Computed values

* Zn2Rb2O3 (C2/m, no. 12): r²SCAN shifted to the HSE06 gap long-wavelength limit of the optical refractive index n∞ 1.82, clamped-ion dielectric permittivity ε(∞) 3.32, n at 589 nm 1.87, optical anisotropy Δn in the long-wavelength limit 0.046, refractive-index anisotropy at 589 nm 0.064, Abbe number 19
* Sr3OsN3 (P63/m): r²SCAN shifted to the HSE06 gap long-wavelength limit of the optical refractive index n∞ 4.00, clamped-ion dielectric permittivity ε(∞) 16.0, n at 589 nm 2.01, optical anisotropy Δn in the long-wavelength limit 0.202, refractive-index anisotropy at 589 nm 0.540, direct optical absorption onset E_onset at 1 μm⁻¹ 0.38 eV